Q: What does RPBE give for a normal Si–N bond at the polar-face nitrided SiO2/4H-SiC interfaces (1.6 Å into the amorphous SiO2 from interface 1, the Si face, (0001), of 4H-SiC against nitrided SiO2, total charge 0, reaction: Si-N + H2 → Si-H + H-N) (remark: one path at one site in one model; may include a change elsewhere in the stack; not checked against measurements)?
A: The initial-state energy relative to the isolated neutral site and gas-phase H2 is 0.17 eV, the ΔE_TS vs. neutral site + H2(g) is 2.57 eV and the final-state energy relative to the isolated neutral site and gas-phase H2 is 1.28 eV.

Q: What does r2SCAN+rVV10 give for missing O atom near the interface of amorphous HfO2 with amorphous SiO2, atomistic model 2 (2.6 Å into the amorphous HfO2 from interface 1, total charge 0, reaction: the O vacancy + H2 → 2 H on its cations) (remark: one path at one site in one model; not checked against measurements)?
A: The initial-state energy relative to the isolated neutral site and gas-phase H2 is 0.49 eV and the ΔE_TS vs. neutral site + H2(g) is 1.12 eV.

Task: estimate the RPBE result for an intact In–O bond close to the Al2O3/In0.5Ga0.5As(001) interface with cation termination (0.5 Å into the amorphous Al2O3 from interface 1, the upper cation-terminated (001) face of In0.5Ga0.5As against Al2O3, total charge 0, reaction: among the atoms of In-O + H2, a step that breaks As-In, As-In, Ga-O, In-O and H-H and forms In-O, In-O, Ga-H and O-H) (remark: one path at one site in one model; not checked against measurements).
Answer: initial-state energy relative to the isolated neutral site and gas-phase H2 0.85 eV

Task: estimate the hybrid DFT (HSE06) result for O vacancy in the vicinity of the a-SiO2/a-La2O3 interface (2.4 Å into the amorphous La2O3 from interface 1, total charge 0, reaction: the O vacancy + H2 → 2 H on its cations) (remark: one path at one site in one model; the start was held apart, and is no minimum; a lower spin state wasn't relaxed; not checked against measurements).
Answer: initial-state energy relative to the isolated neutral site and gas-phase H2 0.26 eV